Computed values

Ba$_2$S$_3$ (I4$_1$md) (+4.5% uniaxial strain along [001]) was studied in vdW-DF-cx, where its electron effective mass equals 0.58 m_e.
lithium scandium tetrafluoride (R$\bar{3}$m) was studied in rSCAN (remark: doubtful), where its electron effective mass equals 8.06 m_e.
Within GGA-PBEsol, ordered InGa$_{0.5}$Al$_{0.5}$S$_3$ (P$\bar{6}$m2) is found to have an electron effective mass of 0.09 m_e.
Within r²SCAN, beta-quartz germanium oxide is found to have an electron effective mass of 0.39 m_e.
Zn3SeTe2 (P3m1) was studied in DFT-LDA, where its electron effective mass equals 0.09 m_e.
silicon dioxide (Ima2) (+1.5% biaxial strain in the (100) plane) was studied in GGA-PBEsol, where its electron effective mass equals 0.61 m_e. When SiO2 (amorphous) is measured, the electron mass is 0.5 m_e (film, tunnelling effective mass, thermally grown thin oxide, Fowler-Nordheim tunnelling).
A 2D sheet of ordered W$_{0.5}$Mo$_{0.5}$O$_3$ (-2% biaxial strain in its plane) was studied in GLLB-SC, where its electron effective mass equals 0.48 m_e.
SnSSe (P$\bar{3}$m1) was studied in PBE+D3(BJ), where its electron effective mass equals 0.32 m_e.
4H-carborundum (P6$_3$mc) (-1% biaxial strain in the (11-20) plane) was studied in GGA-PBEsol, where its electron effective mass equals 0.34 m_e. Experiment gives unstrained SiC (4H, P63mc) an electron mass of 0.36 m_e (300 K).
YGa$_3$Al$_4$N$_8$ (Cm) was studied in r²SCAN, where its electron effective mass equals 0.26 m_e.
Within PW91, LaLuSc$_2$O$_6$ (R3) is found to have an electron effective mass of 1.59 m_e.
Within r2SCAN+SOC, cubic perovskite AlBiO$_3$ (at 2.5 GPa) is found to have an electron effective mass of 0.22 m_e.
Within vdW-DF-cx, Ca$_3$SnCl$_8$ (P3m1) is found to have an electron effective mass of 0.63 m_e.
SnGe2SiO8 (P2) was studied in GGA-PBEsol, where its electron effective mass equals 0.22 m_e.
Within mBJ, YGa$_2$N$_3$ (Immm) is found to have an electron effective mass of 0.18 m_e.
Within GGA-PBEsol, Cs$_4$MgAs$_2$Cl$_{12}$ (R$\bar{3}$m) (-0.5% biaxial strain in the (10-10) plane) (remark: doubtful) is found to have an electron effective mass of 0.53 m_e.
Within GGA-PBEsol, ordered LiTa$_{0.5}$Nb$_{0.5}$O$_3$ (R3) (-2% uniaxial strain along [0001]) (remark: doubtful) is found to have an electron effective mass of 1.29 m_e.
Within r²SCAN, LiBiO3 (R-3c) is found to have an electron effective mass of 0.58 m_e.
Within TPSS, GaAlO$_3$ (R3m) (+2% biaxial strain in the (0001) plane) is found to have an electron effective mass of 0.29 m_e.
Within GGA-PBE, ordered Si$_{0.5}$Ge$_{0.5}$ (P3m1) (at 1 GPa) (remark: doubtful) is found to have an electron effective mass of 0.19 m_e.
GeSi$_2$O$_6$ (C222) was studied in DFT-LDA, where its electron effective mass equals 0.54 m_e.
BaTiO3 (Amm2) (-0.75% biaxial strain in the (010) plane) was studied in GLLB-SC, where its electron effective mass equals 0.87 m_e. When unstrained BaTiO3 (phase not stated) is measured, the electron mass is 10 m_e (smallest effective mass, slightly oxygen-deficient).
ordered NaTa$_{0.5}$Nb$_{0.5}$O$_3$ (C2) was studied in r2SCAN+rVV10, where its electron effective mass equals 2.66 m_e.
AsFeO3 (R3m) (+6.75% shear strain between [1-100] and [0001]) was studied in DFT-LDA, where its electron effective mass equals 4.33 m_e.
Within PBE+D3(BJ), Na$_2$H$_3$CO$_4$F (P2$_1$/m) (+1% biaxial strain in the (010) plane) is found to have an electron effective mass of 0.59 m_e.
ordered MoS$_{1.5}$Se$_{0.5}$ (P3m1) was studied in vdW-DF-cx, where its electron effective mass equals 0.60 m_e.
K$_2$HF (P4/mmm) (+3% biaxial strain in the (110) plane, other dimensions held) was studied in GGA-PBEsol, where its electron effective mass equals 0.73 m_e.
Li$_2$CaTa$_2$O$_7$ (I4/mmm) was studied in GGA-PBEsol, where its electron effective mass equals 0.41 m_e.
Within r²SCAN, Ga2NbSbO8 (Cm) (on the lattice of Al2NbSbO8) is found to have an electron effective mass of 0.49 m_e.
titanium trisulphide (P2$_1$/m) (+0.75% biaxial strain in the (001) plane) was studied in PBE+D3(BJ) (remark: doubtful: the gap is so narrow that the bands may be inverted), where its electron effective mass equals 0.85 m_e.
ordered Na$_{0.6}$Li$_{0.4}$F (R$\bar{3}$m) (+4.5% uniaxial strain along [0001]) was studied in GGA-PBE, where its electron effective mass equals 0.68 m_e.
Ge$_2$BiSbTe$_5$ (R3m) was studied in DFT-LDA (remark: doubtful: the gap is so narrow that the bands may be inverted), where its electron effective mass equals 0.17 m_e.